Formula	Space group	System	Theory	Surface energy per unit area [J m-2]
A15 Zr3Sn	Pm-3n, cubic	(110)-oriented surface, terminated by a half layer of Sn, with Zr beneath	r2SCAN	1.68